wurtzite AlN with Zn on 16.7% of the cation sites and Ta on 8.33% of the cation sites, stress-free, one quasi-random Al36Zn8Ta4N48 cell, lowest unconstrained path found for polarization reversal in 48 formula units by GGA-PBEsol (remark: not checked against measurements) → switching barrier 78.6 meV per formula unit
Ca/Si co-substituted wurtzite AlN with cation-site fractions of 8.33% Ca and 8.33% Si, (0001) layer, +2% biaxial strain, one quasi-random Al<sub>40</sub>Ca<sub>4</sub>Si<sub>4</sub>N<sub>48</sub> structure, lowest polarization-inversion path found with no constraint on the path, 48 formula units by HSE06 on r2SCAN+rVV10 geometries (remark: not checked against measurements) → switching barrier 70.7 meV per formula unit
polar o-HfO<sub>2</sub> with 3.12% of the cations replaced by Sr and 1.56% of the O sites left vacant as compensation, (001) layer, -3% biaxial strain, one quasi-random Hf<sub>31</sub>SrO<sub>63</sub> structure, lowest polarization-inversion path found with no constraint on the path, 32 formula units by GGA-PBEsol (remark: not checked against measurements; the path passes a structure below both polar states) → switching barrier 28.0 meV per formula unit
layer-ordered wurtzite AlN with Sc on 50% of cation sites, all in every second (0001) cation layer, free of stress, Al<sub>24</sub>Sc<sub>24</sub>N<sub>48</sub> per cell, coherent 180° polarization switching through the hexagonal layered form by r2SCAN meta-GGA (remark: not checked against measurements) → switching barrier 83.5 meV per formula unit, energy of the reversed state relative to the start, with the dopants left in place 0.0 meV per formula unit
w-ZnO:Mg with Mg at 16.7% of cation sites, -1% biaxially strained (0001) film, disorder represented by a single Zn<sub>40</sub>Mg<sub>8</sub>O<sub>48</sub> SQS, concerted polarization flip through the flat-layered hexagonal structure by r2SCAN+rVV10 (remark: not checked against measurements) → switching barrier 284.6 meV per formula unit, energy of the reversed state relative to the start, with the dopants left in place -0.1 meV per formula unit
w-GaN:La with La at 8.33% of cation sites, (0001) layer, -2% biaxial strain, one quasi-random Ga<sub>44</sub>La<sub>4</sub>N<sub>48</sub> structure, lowest polarization-inversion path found with no constraint on the path, 48 formula units by HSE06 on r2SCAN+rVV10 geometries (remark: not checked against measurements) → switching barrier 84.8 meV per formula unit
polar Pca2₁ phase of HfO<sub>2</sub> with 6.25 cat.% Ce, (111) film with ε<sub>xx</sub> = ε<sub>yy</sub> = -2% in the film plane, one Hf<sub>30</sub>Ce<sub>2</sub>O<sub>64</sub> SQS supercell, all polar units switched together via the tetragonal phase by r2SCAN+rVV10 (remark: not checked against measurements; the tetragonal structure is distorted) → switching barrier 62.9 meV per formula unit, energy of the reversed state relative to the start, with the dopants left in place 8.9 meV per formula unit, spontaneous polarization (half the charge switched along c) 55.6 μC/cm², spontaneous polarization (normal to the film) 33.2 μC/cm²
polar o-ZrO<sub>2</sub> co-doped on the cation sublattice with Sc (12.5%) and Ta (12.5%), unstressed, one Zr<sub>24</sub>Sc<sub>4</sub>Ta<sub>4</sub>O<sub>64</sub> SQS, uniform polarization inversion, polar → tetragonal → reversed polar by r2SCAN meta-GGA (remark: not checked against measurements) → switching barrier 48.4 meV per formula unit, energy of the reversed state relative to the start, with the dopants left in place -0.4 meV per formula unit, spontaneous polarization (half the charge switched along c) 51.8 μC/cm²
polar orthorhombic (Pca2_1) HfO<sub>2</sub>, Gd on 6.25% of cation sites, Ce on 3.12% of cation sites, compensating O vacancies on 1.56% of O sites, no applied stress, one quasirandom Hf<sub>29</sub>Gd<sub>2</sub>CeO<sub>63</sub> supercell, lowest-energy route found for polarity inversion of 32 f.u., path unconstrained by GGA-PBEsol (remark: not checked against measurements) → switching barrier 49.1 meV per formula unit
polar Pca2₁ phase of HfO<sub>2</sub> with 6.25 cat.% Si, film orientation (111), biaxial strain 0%, one Hf<sub>30</sub>Si<sub>2</sub>O<sub>64</sub> SQS, switching path: uniform, via Pbcm, oxygen through the cation planes by DFT-LDA (remark: not checked against measurements) → switching barrier 195.1 meV per formula unit, energy of the reversed state relative to the start, with the dopants left in place 0.2 meV per formula unit, spontaneous polarization (half the charge switched along c) 79.1 μC/cm²
wurtzite GaN with Y on 33.3% of the cation sites, (0001) film at -1% biaxial strain, one quasi-random Ga32Y16N48 cell, uniform polarization reversal through the layered hexagonal structure by DFT-LDA (remark: not checked against measurements) → switching barrier 365.4 meV per formula unit, energy of the reversed state relative to the start, with the dopants left in place 0.6 meV per formula unit
wurtzite Al0.67Sc0.33N with Y on 8.33% of the cation sites, stress-free, one quasi-random Al28Sc16Y4N48 cell, lowest unconstrained path found for polarization reversal in 48 formula units by HSE06 on r2SCAN+rVV10 geometries (remark: not checked against measurements) → switching barrier 59.8 meV per formula unit
polar o-ZrO<sub>2</sub> with 3.12% of the cations replaced by Ca and 1.56% of the O sites left vacant as compensation, (001) film with ε<sub>xx</sub> = ε<sub>yy</sub> = -3% in the film plane, one Zr<sub>31</sub>CaO<sub>63</sub> SQS supercell, all polar units switched together via the tetragonal phase by GGA-PBEsol (remark: not checked against measurements) → switching barrier 34.3 meV per formula unit, energy of the reversed state relative to the start, with the dopants left in place 19.1 meV per formula unit, spontaneous polarization (half the charge switched along c) 57.9 μC/cm²
polar o-phase HfO<sub>2</sub> with Zr on 50% of cation sites, the dopants occupying neighbouring cation planes one after another, perpendicular to the Pca2_1 c axis, Hf<sub>16</sub>Zr<sub>16</sub>O<sub>64</sub> simulation cell under stress-free conditions, homogeneous 180° switching through the Pbcm structure with oxygen crossing the metal-atom planes by r2SCAN+rVV10 (remark: not checked against measurements) → switching barrier 148.4 meV per formula unit, energy of the reversed state relative to the start, with the dopants left in place 0.0 meV per formula unit, spontaneous polarization (half the charge switched along c) 67.4 μC/cm²
w-GaN:In with In at 25% of cation sites, zero stress, one Ga<sub>36</sub>In<sub>12</sub>N<sub>48</sub> SQS supercell, coherent switching path through the planar layered-hexagonal structure by HSE06 on r2SCAN+rVV10 geometries (remark: not checked against measurements) → switching barrier 445.7 meV per formula unit
polar Pca2₁ phase of Hf<sub>0.5</sub>Zr<sub>0.5</sub>O<sub>2</sub> with 6.25 cat.% Ti, biaxially strained (-3%) (001) film, single Hf<sub>15</sub>Zr<sub>15</sub>Ti<sub>2</sub>O<sub>64</sub> SQS, coherent polarization reversal by exchange of the polar and nonpolar spacer layers by r2SCAN meta-GGA (remark: not checked against measurements) → switching barrier 72.1 meV per formula unit, energy of the reversed state relative to the start, with the dopants left in place 0.2 meV per formula unit, spontaneous polarization (half the charge switched along c) 63.4 μC/cm²